formula & case & functional & remark & solute contribution to the specific grain boundary resistance [fΩ m²] & specific resistance [fΩ m²] & mean electron reflectivity [%] & areal Landauer conductance [×10¹⁵ S/m²] \\
\hline
O impurity at the bcc W Σ9 (114)[1-10] symmetric tilt GB & interstitially segregated, 4.69 solute atoms per square nanometre & r2SCAN + Landauer transport & this method missed its lab check on pure metals' clean boundaries; the solute changed the boundary's structure; the functionals differ widely on the added resistance; may not be converged & 0.19 & 1.51 & 56.8 & 0.3757 \\